DFT results

At the r²SCAN+D3(BJ) level, HfTaSnTe6 (P3m1) (-1.5% uniaxial strain along [1-100]) shows a calculated band gap of 0.0 eV.